Computed values

compound, symmetry, system, method, Seebeck coefficient with 10²⁰ holes per cm³ at 600 K from the bands alone [μV/K], conductivity mass with 10²⁰ holes per cm³ at 600 K [mₑ], complexity factor with 10²⁰ holes per cm³ at 600 K, peak power factor with holes at 600 K for 10 fs [μW/(cm K²)], peak power factor with holes at 600 K for 10 fs along the best axis [μW/(cm K²)], ratio of the best axis's peak power factor with holes at 600 K to the worst axis's at that doping
KYTe2, "R-3m, no. 166", "temperature: 600, bands: hse06, doping: 20", "Boltzmann transport at a constant relaxation time (r2SCAN's bands fitted to HSE06's, with spin-orbit coupling)", 133, 0.52, 1.1, 9.6, 13.7, 10.5
Bi2ICl, C2/m, "temperature: 600, bands: hse06, doping: 20", "Boltzmann transport at a constant relaxation time (r2SCAN's bands fitted to HSE06's, with spin-orbit coupling)", 91, 0.43, 0.8, 5.3, 14.6, 294.8